First-principles data

H-terminated Si(100)-(2×1) (one H per dimer atom), F atom (in C5HCuF6O2; bonded to C; one of 6 alike) of the adsorbed product of the step Si-H* + Cu(hfac)2 → Si-Cu(hfac)* + Hhfac, coverage = 0.85/nm2
functional: r2SCAN ΔSCF on r2SCAN+rVV10 geometries
remark: its lab check passed, but had no case like this; the product may have lower forms
E<sub>B</sub>(F 1s) (adsorbate-free surface E<sub>vac</sub> = 0, calibrated to one experimental line): 692.71 eV